Simulation summary

| Crystal | Case | Functional | Remark | Log10 of the net rate per site in s⁻¹, ignoring competing reactions (150 °C) | Log10 of the net rate per site in s⁻¹, ignoring competing reactions (250 °C) | Log10 of the net rate per site in s⁻¹, ignoring competing reactions (350 °C) |
|---|---|---|---|---|---|---|
| amorphous SiO₂ with 4.1 OH/nm² | reaction O-H* + HfCp2Me2 → O-Hf(C5H5)2Me* + CH4 (HfCp2Me2 = bis(cyclopentadienyl)dimethylhafnium) at a full inhibitor layer of acetic acid (bound by AcOH + OH* → C2H3O2* + H2O; 3.4 per nm²), 1.45 nm² surface unit cell, gas-phase pressure of 10 Pa | transition-state theory on r2SCAN+rVV10 | not checked against measurements; a spectator ligand has slipped on or left its metal; one patch of a glass that a learned potential made; the slab has a lower form; with estimated vibrations | -12.0 | -10.0 | -8.7 |